First-principles data

compound	symmetry	case	functional	remark	result
InGaAl3Sb5	Imm2	(010) surface, 8.8 Å film	HSEsol	-	calculated minimum direct energy gap 1.326 eV
YRhAl5	No. 123	neutral Y on the Al site (11-fold site), 56-atom simulation cell	PBEsol+DMFT	-	highest long-lived on-site d-electron moment in the paramagnetic (PM) phase 0.028 μB; max. d-shell μ_inst 1.121 μB
W3Mo	P4/nmm	(100) surface, 9.4 Å film	WC	doubtful: it includes the strain energy of another functional's geometry	surface energy γ 4.29 J/m^2
YFePdSi2	No. 119	(100) surface plane, 9.9 Å thick	DFT-HSE06	-	total magnetic moment per atom 0.55 μB per atom
Fe2Co3Ge	P-3m1	-	PBEsol+DMFT	-	highest long-lived on-site d-electron moment in the paramagnetic (PM) phase 2.512 μB; max. d-shell μ_inst 2.732 μB
Ag2ZnF5	No. 63	(001) surface plane, 10.6 Å thick	HISS	-	density of states N(E) averaged over approximately EF ± 0.2 eV 0.485 states/eV per atom
La2AgCu3As4	No. 115	neutral As vacancy (site 3 of 3), 30-atom simulation cell	DFT-r2SCAN	-	average displacement of first-nearest-neighbor atoms away from the defect site -0.329 angstrom; largest host-atom relaxation distance 0.898 angstrom
CaZn2Sb2	No. 164	(10-11) surface plane, 6.8 Å thick	DFT (LDA)	doubtful: it includes the strain energy of another functional's geometry	surface energy γ 0.43 J/m^2
EuGe2-type barium disilicide	-	-	DFT-PBEsol	-	density of states N(E) averaged over approximately EF ± 0.4 eV 0.367 states/eV per atom
mercury selenide	No. 62	nanosheet, 2-layer	HSE06+D3	-	cleaving energy 0.34 J/m^2
Hf2Ga2Al	No. 43	-	PET-OMAD-S (machine-learned potential)	-	lowest zone-centre optic mode frequency (negative when imaginary) 53.22 1/cm
ThSi2-type yttrium disilicide	No. 141	-	optB88-vdW	-	density of states N(E) averaged over approximately EF ± 0.4 eV 0.395 states/eV per atom